{"formula": "m-ZrO2 (P21/c)", "case": "-1% biaxial strain relative to the polar phase's (011) plane, lowest-energy orientation for this phase", "xc": "r2SCAN+rVV10", "average bond length lav of Zr [Å]": 2.145}